DFT results

We ran r²SCAN+rVV10//PBE0-D3(BJ) on the gas-phase reaction OCHCHCO → CHCHO + CO (remark: not checked against measurements; a species has a lower, rearranged form) and found that its reaction enthalpy at 298 K is 335.8 kJ mol⁻¹.

When As on the Zr site in ZrO2 in No. 29 is calculated with HSE06, the nearest-neighbor As-O distance (charge state +1) is 1.78 Å, the As off-site displacement, q = +1 is 0.28 Å, the nearest-neighbor As-O distance (charge state -1) is 1.82 Å and the As off-site displacement, q = -1 is 0.42 Å.

We ran transition-state theory on optB88-vdW//r²SCAN+rVV10 on the reaction N-H* + MoO2Cl2 → N-MoO2Cl* + HCl at a full inhibitor layer of butyltrihydroxysilane (bound by Si(nBu)(OH)3 + NH2* → SiC4H11O3* + NH3; 3.4 per nm²) on a-Si3N4 surface bearing 4.3 NH2 groups and 4.3 NH groups per nm² (1.16 nm² surface unit cell, gas-phase pressure of 10 Pa) (remark: not checked against measurements; an unconfirmed saddle; its edge-sharing tetrahedra may be unusually reactive; one patch of a glass that a learned potential made; the slab has a lower form; with estimated vibrations) and found that its common logarithm of the forward reaction rate coefficient (per second, from the adsorbed state) at 400 °C is -3.8.

When a zero-bias junction of w-AlN(0001) with Ti-terminated TiN(111) on both sides (monodomain film of 16 cation layers, rocksalt TiN electrodes strained to the film lattice, sharp interfaces, layer index increasing along P) is calculated with r²SCAN+rVV10 (remark: not checked against measurements), the layer-resolved density of states at EF for cation layer 1 is 0.027 per eV per cation, the layer-resolved density of states at EF for cation layer 2 is 0.0016 per eV per cation, the layer-resolved density of states at EF for cation layer 3 is 0.00022 per eV per cation, the layer-resolved density of states at EF for cation layer 4 is 2.1e-05 per eV per cation, the layer-resolved density of states at EF for cation layer 5 is 1.5e-06 per eV per cation and the layer-resolved density of states at EF for cation layer 6 is 2.2e-07 per eV per cation.

When a vacancy of O next to a vacancy of Zn in InGaZnO4 in P2/m (with its cations ordered, on the O site with 2 Ga + 2 Zn neighbours at a mean 1.99 Å, net spin 0 μB at charge +2 and 1 μB at charge +1, in a metastable form at charge +1) is calculated with HSE06 (remark: one charge is never the lowest (negative U); such barriers missed their lab check, and real ones can be far lower), the classical thermal barrier for hole capture from the 1D configuration-coordinate model, starting charge state +1 is 0.46 eV.

When the gas-phase dissociative ionization e⁻ + SiCl2(SMe) → SiCl(SMe)⁺ + Cl + 2 e⁻ is calculated with ωB97M-V//ωB97X-D3(BJ) (remark: not checked against measurements), the 0 K thermochemical limit for the reaction is 11.52 eV.

When antisite N on the O sublattice neighboring interstitial H in Si2N2O in No. 36 (charge 0, atom: Si with 4 N at 1.71 to 1.73 Å, 1.7 Å from the defect) is calculated with r2SCAN, the ground-state q_Bader(Si) is 3.09 e and the Δq_Bader(Si) relative to the pristine bulk is -0.04 e.

When Os on the Mg site in MgO (ground-state configuration in each charge state) is calculated with HSE06 (remark: not checked against measurements), the (0/+) defect level above the top of the valence band is 3.54 eV, the pressure coefficient of the (+1/0) transition level relative to the valence band maximum is -3 meV/GPa and the pressure coefficient of the energy separation from the (+1/0) level up to the CBM is 67 meV/GPa.

When the reaction MoO2Cl2 → MoO2Cl* + Cl* at a full inhibitor layer of trimethoxy(propyl)silane (bound by Si(nPr)(OMe)3 → SiC6H15O3* + ½ H2; 1.9 per nm²) on Ru(0001) (clean surface) (1.57 nm² periodic slab model) is calculated with rev-vdW-DF2//r²SCAN+rVV10 (remark: not checked against measurements; the inhibitors move aside, over an unknown barrier), the final-state energy with products adsorbed, relative to reactants at infinite separation is -2.41 eV.

When a neutral Al atom interacting with a neutral Te atom in vacuum (most stable electronic state found within the spin-unrestricted approach) is calculated with scalar-relativistic r²SCAN, the number of spin-up minus spin-down electrons with the atoms 1.2 Å apart is 1, the number of spin-up minus spin-down electrons with the atoms 1.3 Å apart is 1, the number of spin-up minus spin-down electrons with the atoms 1.4 Å apart is 1, the number of spin-up minus spin-down electrons with the atoms 1.5 Å apart is 1, the number of spin-up minus spin-down electrons with the atoms 1.6 Å apart is 1 and the number of spin-up minus spin-down electrons with the atoms 1.8 Å apart is 1.

We ran HSE06 on W on Mo's site in 2H-MoTe2 in P63/mmc (remark: a further charge may be stable) and found that its only stable charge state is 0.00 e.

When an ordered monolayer of the alkyne C8H6 (R-C≡CH → RCC* + ½ H2, R = phenyl) on adsorbate-free Mo(110) surface (Γ = 4.77 molecules nm⁻², 2/cell) is calculated with BEEF-vdW on rev-vdW-DF2 geometries (remark: not checked against measurements), the monolayer formation energy per molecule from the uncoated substrate and the vapor (negative values favorable) is -3.04 eV and the work function of the unfunctionalized surface is 4.78 eV.

We ran rev-vdW-DF2 on bond cleavage in Ta(NH)Cl4* yielding TaNCl4* + H* on ε-TaN(10-11) terminated by N atoms (remark: this method missed its lab check; a bond is so stretched that an adsorbate may be little more than its pieces; the barrier may be far too high, as the path may not begin at the reactant's lowest pose) and found that its activation barrier relative to the adsorbed reactant is 1.91 eV.

When wz-AlN:Mg,Ti with 25% Mg and 25% Ti as percentages of all cation sites (zero stress, single Al24Mg12Ti12N48 SQS, homogeneous polarization switching via the nonpolar h-BN-like phase) is calculated with r2SCAN (remark: the same calculation in r2SCAN+rVV10 missed its lab check; probably an upper bound; real films switch at far lower fields), the forward-switching intrinsic Ec, from the steepest gradient of the energy–polarization path is 10.3 MV/cm and the Ec (intrinsic, max. path slope, backward) is 8.4 MV/cm.

When Si2H6(a) + Cl(a) → SiH3SiH2(a) + HCl(a) on CsCl-type RuSi(110) (Ru/Si-terminated) is calculated with rev-vdW-DF2, the Si–H distance in the transition state, breaking bond is 2.40 Å, the H···Cl distance in the TS geometry (bond making) is 1.47 Å, the rigid-slab imaginary frequency at the first-order saddle point, given as a positive number is 153 cm-1, the total net Bader charge of the adsorbed species in the TS geometry is 0.23 e and the zero-point energy contribution to the forward activation barrier is -0.09 eV.

When Lu3Cu3Ga8 in No. 71 (structure optimized with r2SCAN, axes chosen so that c > b > a) is calculated with HSE06, the Sharvin conductance per unit area through the (001) plane is 0.230 ×10¹⁵ S/m², the Sharvin conductance per unit area through the (100) plane is 0.300 ×10¹⁵ S/m², the Sharvin conductance per unit area through the (010) plane is 0.300 ×10¹⁵ S/m², the Sharvin conductance per unit area through the (110) plane is 0.296 ×10¹⁵ S/m², the Sharvin conductance per unit area through the (101) plane is 0.294 ×10¹⁵ S/m² and the Sharvin conductance per unit area through the (011) plane is 0.297 ×10¹⁵ S/m².